DFT results

* Ce3VO6 (cerium vanadium oxide) (R-3): r²SCAN+U bulk modulus B 117 GPa
* intermetallic HfNbPt6 (P63/mmc): r2SCAN bulk modulus B 261 GPa
* intermetallic Y4RhGa3 (Pmm2): r2SCAN bulk modulus B 75 GPa
* NbS2Cl2 (C2/m): r²SCAN+rVV10 bulk modulus B 31 GPa
* intermetallic Y12Ni6Cd (Im-3): r2SCAN bulk modulus B 57 GPa
* MgFeSi2O6 (C2/c): r²SCAN+U bulk modulus B 122 GPa
* YIr2P (yttrium iridium phosphide) (I41/amd): PBEsol bulk modulus B 202 GPa
* Li2Fe3F8 (P4332): r²SCAN+U bulk modulus B 48 GPa
* Ga5As3Te3 (Cm): r²SCAN+rVV10 bulk modulus B 52 GPa
* Ag2ZnSiSe4 (Pc): r2SCAN bulk modulus B 56 GPa
* Y2PdGe (Amm2): r2SCAN bulk modulus B 86 GPa
* TlCuZrSe3 (thallium copper zirconium selenide) (Cmcm): r2SCAN bulk modulus B 41 GPa
* Ni2GaSbO6 (R3): r²SCAN+U bulk modulus B 203 GPa
* Na2Ni3O5 (P-1): r²SCAN+U bulk modulus B 115 GPa
* V4O7 (vanadium oxide) (P-1): r²SCAN+U bulk modulus B 217 GPa
* intermetallic Li5InSn (R3m): r²SCAN+rVV10 bulk modulus B 30 GPa